Computed values

| formula | symmetry | system | functional | remark | result |
|---|---|---|---|---|---|
| MgZr4Cu | P4/mmm | - | DFT (LDA) | - | N(E) within ~0.2 eV of EF 0.718 states/eV per atom |
| HfTiSi | P4/nmm | - | TM | - | N(E) within ~0.2 eV of EF 0.819 states/eV per atom |
| Nb3Co2In3 | P-62m | - | DFT-r2SCAN | - | N(E) within ~0.2 eV of EF 0.381 states/eV per atom; spin polarization ratio near the Fermi energy 3.46 %; highest spin magnetic moment among all atomic sites 1.272 μB |
| HfLuB4 | Pmmm | - | rSCAN | - | N(E) within ~0.2 eV of EF 0.178 states/eV per atom |
| SrMgZnGa2 | I-4m2 | ε_biax = -0.75% in the (110) plane | DFT-HSE06 | - | N(E) within ~0.2 eV of EF 0.370 states/eV per atom; E_strain 0.721 meV atom⁻¹; mean in-plane stress (negative in compression) -0.754 GPa |
| rocksalt titanium carbide | - | +0.5% strain applied along the [110] axis | TPSS | - | N(E) within ~0.2 eV of EF 0.147 states/eV per atom; E_strain 0.171 meV atom⁻¹; uniaxial stress (tension positive) 2.125 GPa |
| rutile-type ruthenium dioxide | - | - | DFT-HSE06 | - | N(E) within ~0.2 eV of EF 0.181 states/eV per atom |
| TaZr2MoP4 | Pmm2 | - | DFT-r2SCAN | - | N(E) within ~0.2 eV of EF 0.590 states/eV per atom |
| ZnNiSb2 | P-3m1 | cell parameters taken from AuNiSb2 | DFT-r2SCAN | - | N(E) within ~0.2 eV of EF 0.390 states/eV per atom; average electron speed at the Fermi level 6.337 10⁵ m/s; isotropically averaged Drude plasma energy 5.087 eV; ħω_p,ab 5.159 eV; Drude ħω_p (c-axis component) 4.939 eV; ⟨ρλ⟩ (orientational average) 14.61 10⁻¹⁶ Ω m² |
| Hf4N | Pm-3m | - | SCAN | - | N(E) within ~0.2 eV of EF 0.820 states/eV per atom |
| Mo3Nb3Pt2 | R32 | - | DFT-PBEsol | doubtful: the average over energy may be far from the value at the Fermi level itself, and can even change the other way | N(E) within ~0.2 eV of EF 1.228 states/eV per atom |
| Ru3InSi2 | P4/mmm | - | r2SCAN-L | - | N(E) within ~0.2 eV of EF 0.484 states/eV per atom |
| TiNbNi2Zn2 | P-3m1 | -1% strain applied along the [1-100] axis | rMS-RPBEl | - | N(E) within ~0.2 eV of EF 0.429 states/eV per atom |
| LaPd2As2 | I4/mmm | - | WC | - | N(E) within ~0.2 eV of EF 0.336 states/eV per atom |
| BaLa2InN | P4/mmm | - | DFT-r2SCAN | - | N(E) within ~0.2 eV of EF 0.642 states/eV per atom; isotropically averaged Drude plasma energy 2.446 eV; ħω_p,ab 2.484 eV; ⟨ρλ⟩ (orientational average) 31.58 10⁻¹⁶ Ω m²; ρλ along the c-axis 33.88 10⁻¹⁶ Ω m² |
| Ti6O | P-31m | +1.2% strain applied along the [0001] axis | DFT-PBEsol | - | N(E) within ~0.2 eV of EF 0.770 states/eV per atom; E_strain 1.635 meV atom⁻¹; uniaxial stress (tension positive) 2.732 GPa |
| HfTa2Mo | P4/mmm | - | DFT-PBEsol | - | N(E) within ~0.2 eV of EF 1.249 states/eV per atom; average electron speed at the Fermi level 4.106 10⁵ m/s; Voigt–Reuss–Hill shear modulus 40.87 GPa; VRH Young's modulus 113.9 GPa; elastic tensor component C11 293.7 GPa; elastic tensor component C12 126.0 GPa |
| InBPAs | P3m1 | - | LDA (VWN) | - | N(E) within ~0.2 eV of EF 0.073 states/eV per atom |
| Zr4C3N | Pm-3m | cell parameters taken from Ti4C3N | rev-vdW-DF2 | - | N(E) within ~0.2 eV of EF 0.173 states/eV per atom |
| L12 CrNi3 | - | - | HSEsol | - | N(E) within ~0.2 eV of EF 0.416 states/eV per atom; spin polarization ratio near the Fermi energy 71.66 %; highest spin magnetic moment among all atomic sites 3.502 μB |
| hexagonal close-packed aluminum | - | +1.6% strain applied along the [0001] axis | vdW-DF3-opt1 | - | N(E) within ~0.2 eV of EF 0.413 states/eV per atom; average electron speed at the Fermi level 15.39 10⁵ m/s; uniaxial stress (tension positive) 0.544 GPa |
| Ag2SnSTe2 | P3m1 | - | LDA (VWN) | - | N(E) within ~0.2 eV of EF 0.626 states/eV per atom |
| Hf4PdHg | P4/mmm | - | TM | - | N(E) within ~0.2 eV of EF 0.654 states/eV per atom |
| ordered Ta0.5Nb1.5Au | Amm2 | - | HISS | - | N(E) within ~0.2 eV of EF 0.452 states/eV per atom |
| Cu5Ge | Cmmm | - | DFT-PBEsol | - | N(E) within ~0.2 eV of EF 0.307 states/eV per atom; Voigt–Reuss–Hill shear modulus 49.90 GPa; VRH Young's modulus 135.3 GPa; νH 0.356; longitudinal sound velocity vl (polycrystalline) 4.952 km/s; transverse acoustic velocity vT in polycrystalline form 2.344 km/s |
| TaZrCGe | P-6m2 | cell parameters taken from HfZrCGe | r2SCAN+SOC | - | N(E) within ~0.2 eV of EF 0.543 states/eV per atom |
| ordered ZnS0.2Se0.8 | I4/mmm | - | DFT-r2SCAN | - | N(E) within ~0.2 eV of EF 0.243 states/eV per atom |
| SrPtAl2Si | I4mm | - | DFT-PBEsol | - | N(E) within ~0.2 eV of EF 0.382 states/eV per atom; Voigt–Reuss–Hill shear modulus 49.68 GPa; VRH Young's modulus 126.5 GPa; elastic tensor component C11 144.6 GPa; elastic tensor component C12 52.25 GPa; elastic tensor component C13 71.41 GPa |
| ordered In0.5GaAl0.5NAs | Cm | - | r2SCAN+SOC | - | N(E) within ~0.2 eV of EF 0.056 states/eV per atom |
| In3Te4 | R-3m | -0.75% strain applied along the [1-100] axis | rev-vdW-DF2 | - | N(E) within ~0.2 eV of EF 0.223 states/eV per atom |
| ε1-copper germanide | Pmmn | -0.5% strain applied along the [001] axis | r2SCAN+D3(BJ)-ATM | - | N(E) within ~0.2 eV of EF 0.260 states/eV per atom; E_strain 0.054 meV atom⁻¹; uniaxial stress (tension positive) -0.533 GPa |
| VCu | Cmmm | cell parameters taken from VIr | DFT-r2SCAN | - | N(E) within ~0.2 eV of EF 1.283 states/eV per atom; average electron speed at the Fermi level 1.896 10⁵ m/s; isotropically averaged Drude plasma energy 3.318 eV; ⟨ρλ⟩ (orientational average) 11.31 10⁻¹⁶ Ω m² |